DFT results

crystal	space group	case	functional	remark	result
cubic SnTe	-	(001) surface, thickness t = 9.4 Å	LDA	doubtful: it includes the strain energy of another functional's geometry	surface energy per unit area 0.34 J/m2
Ba2TiPbO6	P4mm	-	r2SCAN	-	CBM effective mass 0.43 mₑ
MgPbSeTe	R3m, no. 160	neutral Li at an interstitial site (Li$_\text{i}$), 28-atom supercell, referenced to the pure elements	LDA	doubtful: it includes the strain energy of another functional's geometry	energy of formation -0.46 eV
Na$_{4}$SiGeO$_{6}$	Cm, no. 8	-	PBEsol	-	direction-averaged optical dielectric constant 2.586; polarization-averaged long-wavelength refractive index 1.608
Ge$_{2}$Sn$_{3}$	C2/m, no. 12	neutral Sn vacancy (VSn) (next to 4 Sn), simulation box of 30 atoms	r2SCAN	-	average displacement of first-nearest-neighbor atoms away from the defect site -0.505 Å; maximum atomic displacement in the host lattice 0.612 Å
MnZnSe$_{2}$	P$\bar{3}$m1, no. 164	(10$\bar{1}$0) surface, thickness t = 9.8 Å	LDA	-	E$_{vac}$ − E$_{F}$ 5.04 eV
Si$_{2}$CGe	P3m1, no. 156	-	rev-vdW-DF2	-	electronic density of states near the Fermi level (within about 0.2 eV) 0.151 states/eV per atom; Fermi-surface average of v$_{F}$ 4.545 10⁵ m/s
GaAlInP2As	Cm	-	LAK	-	calculated VBM–CBM gap 1.82 eV
W$_{4}$SeTe$_{7}$	P3m1, no. 156	-	rVV10	-	unit-cell edge length a 3.564 Å; c 28.28 Å
4H-CdI$_{2}$	-	S substituting for I (SI) (site 1 of 2), 1 of 16 replaced	PBE+D3(BJ)	doubtful	net magnetic moment of the simulation cell (spin only) 1.001 μB
hexagonal Y$_{2}$O$_{3}$	P$\bar{3}$m1, no. 164	(0001) surface, thickness t = 17.3 Å	HSE06@PBE	-	ionization potential 7.53 eV
Ge$_{2}$Sc$_{2}$Se$_{5}$	P$\bar{3}$m1, no. 164	two-dimensional crystal, 1 monolayer	rev-vdW-DF2	-	cleaving energy 0.28 J/m2
HfSe$_{2}$	-	two-dimensional crystal	HSE06	-	conduction band minimum below the vacuum level 4.77 eV
InGaAl4P4As2	No. 5	neutral gallium self-interstitial (Ga_i), 48-atom cell, from the pure elements	r2SCAN	doubtful: it includes the strain energy of another functional's geometry	energy of formation 3.80 eV
NbMoCo4	F-43m	Sc substituting for Nb, 1 in 4	PET-OMat-S (machine-learned potential)	-	substitutional energy -0.13 eV
NaMgAs	P4/nmm, no. 129	(001) surface, thickness t = 14.4 Å	HSE03	-	conduction band minimum below the vacuum level 1.77 eV